Computed values

Task: estimate the r2SCAN result for BeCu4S5 [R3m, no. 160] ((11-20) biaxial strain, ε = -0.5%).
Answer: relative change in the (11-20) interplanar spacing 0.536 %

Q: What does r2SCAN+D3(BJ) give for SnF4 [C2/c, no. 15]?
A: The directional harmonic mean hole mass ⟨1/m_h*⟩⁻¹ is 1.686 m_0.

Task: estimate the r2SCAN result for CuMg5 [P4/mmm].
Answer: cell volume per atom 20.1 Å^3/atom

Task: estimate the PBEsol result for TiHf2TaSi4 [Pmmm, no. 47].
Answer: formation energy from the elements -0.49 eV/atom

Task: estimate the r2SCAN+SOC result for AuAg4 [I4/m, no. 87].
Answer: average DOS within approximately ±0.2 eV of the Fermi level 0.253 states/eV per atom

Q: What does SCAN give for VMo2S4 [C2/m] (remark: doubtful: it includes the strain energy of another functional's geometry)?
A: The formation energy from the elements is -0.94 eV/atom.

Q: What does PBEsol give for PdHgF6 [R-3] (remark: without LO-TO splitting)?
A: The top zone-centre optical mode is 570 cm-1.

Q: What does HSE06 give for TaMoCo8Al2 [P3m1, no. 156] (remark: doubtful)?
A: The cell volume per atom is 13.0 Å^3/atom.

Task: estimate the PBEsol result for Sc2Sn3N4 [P-3m1, no. 164].
Answer: average DOS within approximately ±0.2 eV of the Fermi level 0.141 states/eV per atom

Task: estimate the revTPSS result for ordered BaAl1.5Ga0.5O4 [P3, no. 143] (remark: doubtful: it includes the strain energy of another functional's geometry).
Answer: formation energy from the elements -2.86 eV/atom

Q: What does PBEsol give for a free-standing 2D crystal of As5P (+3% equibiaxial in-plane strain) (remark: doubtful)?
A: The EA is 4.10 eV.

Q: What does LDA give for Ba2Pd6GaAs [R-3m, no. 166]?
A: The average DOS within approximately ±0.2 eV of the Fermi level is 0.330 states/eV per atom.